First-principles data

Crystal  Symmetry  Functional  Result
K2GeSeS2  P-1  r2SCAN+rVV10  mean K Bader volume 22.0 Å3; mean Ge Bader volume 14.0 Å3; mean Se Bader volume 43.0 Å3; mean S Bader volume 35.4 Å3
monoclinic caesium hydrogen sulfate  -  r²SCAN  mean Cs Bader volume 36.0 Å3; mean H Bader volume 1.3 Å3; mean S Bader volume 3.8 Å3; mean O Bader volume 18.0 Å3
intermetallic BaAg2Sn2  I4/mmm  r²SCAN  mean Ba Bader volume 28.2 Å3; mean Ag Bader volume 24.2 Å3; mean Sn Bader volume 29.3 Å3
copper(II) diselenite (CuSe2O5)  Pbcn  r2SCAN+U  mean Cu Bader volume 9.4 Å3; mean Se Bader volume 13.4 Å3; mean O Bader volume 13.8 Å3
barium gold fluoride BaAuF6  C2/m  r²SCAN  mean Ba Bader volume 26.1 Å3; mean Au Bader volume 13.7 Å3; mean F Bader volume 15.6 Å3
titanium tungsten boride Ti3W3B4  Amm2  r²SCAN  mean Ti Bader volume 9.1 Å3; mean W Bader volume 15.1 Å3; mean B Bader volume 10.1 Å3
intermetallic Sr4Mg3Ga2  C2/m  r²SCAN  mean Sr Bader volume 26.9 Å3; mean Mg Bader volume 29.1 Å3; mean Ga Bader volume 50.2 Å3
LaSe2F  Imma  r²SCAN  mean La Bader volume 20.2 Å3; mean Se Bader volume 29.8 Å3; mean F Bader volume 12.3 Å3